Simulation summary

Within HSE06+D3(BJ), a neutral Sb interstitial in Sb3Se2 (space group R-3m) (35-atom cell) is found to have a DOS within ~0.4 eV of EF of 0.310 states/eV per atom.

Within r²SCAN, a Ti substitutional on W (TiW) (next to 7 Ta and 7 W) in orthorhombic Ta7W5 (space group Cmmm, no. 65) (1 in 10) is found to have an a of 6.495 angstrom, a b of 19.55 angstrom, a lattice constant c of 3.225 angstrom, a mean dopant–neighbour distance over the 14 closest atoms of 2.990 angstrom and a ΔV_atom/V_atom of 0.289 %.